Task: estimate the r2SCAN meta-GGA result for tetragonal Sc2MnAuC (space group P4/mmm) (at 4 GPa) (remark: not the ground state).
Answer: unit-cell parameter a 4.488 Å, unit cell dimension c 3.885 Å, density ρ 7.509 g/cm³ and mean nearest-neighbor separation 2.268 Å

Q: What does r2SCAN meta-GGA give for hexagonal BaPtSn (space group P-6m2)?
A: The unit-cell parameter a is 4.608 Å, the unit cell dimension c is 4.918 Å, the density ρ is 8.284 g/cm³, the mean nearest-neighbor separation is 2.981 Å and the average nearest-neighbor distance around Ba (CN = 12) is 3.623 Å.

Task: estimate the r2SCAN meta-GGA result for orthorhombic PtNiGeSi (space group Pmm2) (at 2.5 GPa).
Answer: unit-cell parameter a 3.351 Å, cell parameter along the b axis 3.377 Å, unit cell dimension c 4.835 Å, density ρ 10.76 g/cm³, mean nearest-neighbor separation 2.342 Å and shortest Pt–neighbor distance in the first coordination shell 2.354 Å

Q: What does r2SCAN meta-GGA give for hexagonal SrHOI (space group P63mc)?
A: The unit-cell parameter a is 4.277 Å, the unit cell dimension c is 11.51 Å, the density ρ is 4.216 g/cm³, the mean nearest-neighbor separation is 1.895 Å, the shortest O–neighbor distance in the first coordination shell is 0.968 Å and the distance from oxygen to the furthest atom in its first coordination sphere is 0.968 Å.

Task: estimate the r2SCAN meta-GGA result for tetragonal Sr2Co2OSe2F2 (space group I4/mmm) (at 12 GPa).
Answer: unit-cell parameter a 3.917 Å, unit cell dimension c 16.34 Å, density ρ 6.691 g/cm³, mean nearest-neighbor separation 2.264 Å and average of the 2 shortest interatomic distances from the Co site 1.958 Å

Q: What does r2SCAN meta-GGA give for orthorhombic TiTa3Si2 (space group Fmm2)?
A: The unit-cell parameter a is 5.014 Å, the cell parameter along the b axis is 8.731 Å, the unit cell dimension c is 8.681 Å, the density ρ is 11.30 g/cm³, the mean nearest-neighbor separation is 2.586 Å and the shortest Ti–neighbor distance in the first coordination shell is 2.621 Å.

Task: estimate the r2SCAN meta-GGA result for MoAs (space group P-6m2) (-3% uniaxial strain along [0001]).
Answer: unit-cell parameter a 3.387 Å, unit cell dimension c 3.223 Å, density ρ 8.860 g/cm³, mean nearest-neighbor separation 2.534 Å, shortest As–neighbor distance in the first coordination shell 2.534 Å and distance from arsenic to the furthest atom in its first coordination sphere 2.534 Å

Q: What does HSE06 hybrid DFT give for monoclinic CuGaI4 (space group C2)?
A: The unit-cell parameter a is 9.248 Å, the cell parameter along the b axis is 11.33 Å, the unit cell dimension c is 6.539 Å, the density ρ is 4.395 g/cm³, the mean nearest-neighbor separation is 2.587 Å and the average nearest-neighbor distance around Ga (CN = 4) is 2.576 Å.

Q: What does HSE06+D3 give for trigonal IrOCl (space group P3m1)?
A: The unit-cell parameter a is 3.313 Å, the unit cell dimension c is 4.649 Å, the density ρ is 9.155 g/cm³, the mean nearest-neighbor separation is 2.180 Å and the average nearest-neighbor distance around O (CN = 3) is 2.116 Å.

Q: What does r2SCAN meta-GGA give for rhombohedral ordered Ga0.8Al0.2As0.6Sb0.4 (space group R3m)?
A: The unit-cell parameter a is 4.147 Å, the unit cell dimension c is 50.70 Å, the density ρ is 5.108 g/cm³, the mean nearest-neighbor separation is 2.502 Å, the shortest Sb–neighbor distance in the first coordination shell is 2.583 Å and the distance from antimony to the furthest atom in its first coordination sphere is 2.651 Å.

Q: What does HSE06 hybrid DFT give for rhombohedral Ga5AlP2As4 (space group R3) (+2.4% uniaxial strain along [1-100])?
A: The unit-cell parameter a is 6.962 Å, the unit cell dimension c is 19.48 Å, the density ρ is 4.562 g/cm³, the mean nearest-neighbor separation is 2.413 Å, the shortest P–neighbor distance in the first coordination shell is 2.388 Å and the distance from phosphorus to the furthest atom in its first coordination sphere is 2.414 Å.

Q: What does r2SCAN meta-GGA give for orthorhombic ordered Si0.5Sn0.5 (space group Imm2)?
A: The unit-cell parameter a is 4.249 Å, the cell parameter along the b axis is 7.355 Å, the unit cell dimension c is 7.322 Å, the density ρ is 4.261 g/cm³, the mean nearest-neighbor separation is 2.482 Å and the shortest Si–neighbor distance in the first coordination shell is 2.371 Å.

Task: estimate the r2SCAN meta-GGA result for FeSi2 (space group P4/mmm) (-1% uniaxial strain along [001]).
Answer: unit-cell parameter a 2.686 Å, unit cell dimension c 5.057 Å, density ρ 5.099 g/cm³, mean nearest-neighbor separation 2.325 Å, shortest Fe–neighbor distance in the first coordination shell 2.342 Å and distance from iron to the furthest atom in its first coordination sphere 2.342 Å
When unstrained FeSi2 (ferdisilicite (tetragonal), P4/mmm) is measured, the density is 4.99 g/cm³. When unstrained FeSi2 (α, P4/mmm) is measured, a = 2.69, c = 5.13 Å.

Q: What does HSE06 hybrid DFT give for CsAcSeTe (space group R3m) (-1.6% uniaxial strain along [0001])?
A: The unit-cell parameter a is 4.771 Å, the unit cell dimension c is 25.65 Å, the density ρ is 5.582 g/cm³, the mean nearest-neighbor separation is 3.344 Å, the shortest Te–neighbor distance in the first coordination shell is 3.335 Å and the distance from tellurium to the furthest atom in its first coordination sphere is 3.335 Å.

Q: What does r²SCAN+D3(BJ) give for Ti2SiAsTe2 (space group P-4m2)?
A: The unit-cell parameter a is 3.585 Å, the unit cell dimension c is 9.655 Å, the density ρ is 6.074 g/cm³ and the mean nearest-neighbor separation is 2.680 Å.

Task: estimate the DFT (PBEsol) result for K2NaNbO4 (space group I-4).
Answer: unit-cell parameter a 5.717 Å, unit cell dimension c 9.268 Å, density ρ 2.829 g/cm³ and mean nearest-neighbor separation 2.112 Å